Computed values

TASK gives interstitial O near the interfaces of the HfO₂/SiO₂/Si(001) structure (1.9 Å into the amorphous HfO2 from interface 2, the first interface of SiO2 with HfO2, bonded to 2 Hf + 1 O at charge 0, bonded to 3 Hf at charge -2) (remark: one site in one model; one charge is only metastable; the same calculation in HSE06 missed its lab check) a (0/-2) charge transition level above the Si VBM of -1.84 eV.